HSE06 + spin-orbit coupling gives electrons in La2MgTiO6 (space group P21/c) a Seebeck coefficient at 300 K (doping 1e+18 per cm³) of -640 μV/K, a Seebeck coefficient at 300 K (doping 1e+19 per cm³) of -443 μV/K, a Seebeck coefficient at 300 K (doping 1e+20 per cm³) of -258 μV/K and a Seebeck coefficient at 300 K (doping 1e+21 per cm³) of -138 μV/K.

r2SCAN+rVV10 predicts that C2H5LiS (space group P21/c) has a highest phonon frequency of 3109 cm-1, a mean phonon frequency of 1078 cm-1, a Debye temperature of the mean phonon frequency of 2069 K, a widest phonon gap of 1502 cm-1, a zero point energy of 200.6 meV/atom and an isochoric specific heat at 298 K of 1.50 J/(g K).

r2SCAN + spin-orbit coupling predicts that negative charge carriers (e⁻) in ordered GeTe0.25Se0.75 (space group Pmn21, no. 31) (remark: The undoped crystal's own electrons and holes change the coefficient by 10 μV/K or more up to 10¹⁸ per cm³ at 600 K and up to 10¹⁹ at 900 K, and the second set's often at heavier doping and lower temperature too. Those values, of which some even have their sign reversed, hang on the gap, and on giving electrons and holes the same relaxation time. r2SCAN usually makes a gap too narrow. HSE06 gives these bands a gap of 0.81 eV) has a Seebeck coefficient at 300 K (doping 1e+18 per cm³) of -468 μV/K, a Seebeck coefficient at 300 K (doping 1e+19 per cm³) of -278 μV/K, a Seebeck coefficient at 300 K (doping 1e+20 per cm³) of -127 μV/K and a Seebeck coefficient at 300 K (doping 1e+21 per cm³) of -54 μV/K.

r2SCAN+rVV10 predicts that In2Te5(I) (space group Cc, no. 9) (at a temperature of 600 K) has a frequency below which heat is carried (50%) of 25 cm-1 and a frequency below which heat is carried (90%) of 65 cm-1.

r2SCAN+rVV10 and r2SCAN predicts that NbOI2 (space group C2) has a largest longitudinal e of 5.31 C/m², a largest longitudinal d of 41.7 pC/N, a largest shear d of 39.0 pC/N, a size of hydrostatic d of 28.6 pC/N, a largest longitudinal g of 100 mV m/N and a largest thickness coupling k2 of 52.9 %.

r2SCAN + spin-orbit coupling gives hole carriers in cesium sodium vanadium oxide Cs2NaVO4 (space group P21/m, no. 11) (remark: The holes are so heavy that they may hop rather than move in bands, which the calculation assumes) a Seebeck coefficient at 900 K (doping 1e+18 per cm³) of 892 μV/K, a Seebeck coefficient at 900 K (doping 1e+19 per cm³) of 694 μV/K, a Seebeck coefficient at 900 K (doping 1e+20 per cm³) of 495 μV/K and a Seebeck coefficient at 900 K (doping 1e+21 per cm³) of 296 μV/K.

r2SCAN + spin-orbit coupling gives hole carriers in BaGeTeO6 (space group P-6c2, no. 188) a Seebeck coefficient at 300 K (doping 1e+18 per cm³) of 672 μV/K, a Seebeck coefficient at 300 K (doping 1e+19 per cm³) of 474 μV/K, a Seebeck coefficient at 300 K (doping 1e+20 per cm³) of 284 μV/K and a Seebeck coefficient at 300 K (doping 1e+21 per cm³) of 132 μV/K.

r2SCAN+U and HSE06 gives NiGaO3 (space group P-1) an electronic permittivity of 5.94, an ionic permittivity of 6.93, a refractive index of 2.44, a birefringence of 0.413, a reflectance below the gap of 0.175 and an electronic polarisability of 7.01 Å³ per formula unit.